DFT-HSE06 gives Sr₂AlSbO₆ (space group I4/m) a mean atomic volume of 12 Å³ per atom.
DD-r²SCANH with spin-orbit coupling predicts that K2SnS3 (space group P-1) has an offset of the lowest direct gap above the band gap computed with DD-r²SCANH of 0.00 eV.
DFT-HSE06 gives BaSrZr2O6 (space group I4mm) an electronic contribution to the dielectric constant of 4.11, a lowest optical phonon frequency at Γ of -125 cm-1 and a highest zone-centre phonon wavenumber with the longitudinal-optical (LO) correction of 835 cm-1.
DFT-r2SCAN predicts that TiV2 (space group I4/mmm) has a crystal density of 5.38 g cm⁻³, a decomposition energy (negative if stable) of -17 meV atom⁻¹, an atomisation energy per atom of 4.69 eV atom⁻¹ and a DOS at the Fermi level of 1.02 per eV per atom.
anisotropic Eliashberg theory in PBEsol predicts that TiVSnC (space group P63mc) has a superconducting transition temperature from anisotropic Eliashberg theory of 1.1 K.
Boltzmann equation in r²SCAN+rVV10 gives ordered Mg₀.₂Zn₀.₈Te (space group I4̄) (temperature: 300) a directionally averaged lattice thermal conductivity κL at room temperature from the r2SCAN phonon BTE of 14.58 W/mK, a κ_lat along the lowest-conductivity axis (T = 300 K, BTE, r²SCAN) of 14.19 W/mK, a r2SCAN Boltzmann-transport lattice thermal conductivity anisotropy (highest/lowest direction) at room temperature of 1.04, an average frequency-normalised phonon linewidth at room temperature (Boltzmann transport, r2SCAN) of 1.05 % and an off-diagonal share of the lattice thermal conductivity at room temperature from r2SCAN Boltzmann transport of 0.83 %.
r²SCAN+rVV10 predicts that Ba₂PdO₃ (space group Immm) has a calculated smallest valence-to-conduction band separation at the same k-point of 0.82 eV.
DFT-r2SCAN predicts that BaS₃ (space group P4̄2₁m) has an E_form of -1.3 eV atom⁻¹.